Crystal; System; Theory; Remark; Ead (negative values indicate attraction to the surface) [eV]
AlCl3 adsorbed on α-quartz SiO2(10-10) with 7.6 vicinal silanols per nm²; adsorbed without dissociation, 0.76/nm²; CCSD(T)-corrected RPA+rSE//r2SCAN+rVV10; "not checked against measurements; counts from the monomer, though the vapour can be largely dimers"; -1.68